Simulation summary

Task: estimate the TASK result for CuPbSeF in P4/nmm (remark: doubtful).
Answer: electron band mass 0.63 m0